Computed values

cubic CsRbO (space group #216) was studied in SevenNet-l3i5 (machine-learned potential), where its ΔEf equals -0.9 eV/atom.